HfSnO3 (Pnma, no. 62) by r2SCAN → volumetric mass density 7.60 g/cm^3, E_coh 6.25 eV per atom
Ba8Al10O5(BO3)12 (P-1, no. 2) by r2SCAN → volumetric mass density 3.85 g/cm^3, energy above the convex hull of competing phases -5 meV atom⁻¹, E_coh 6.50 eV per atom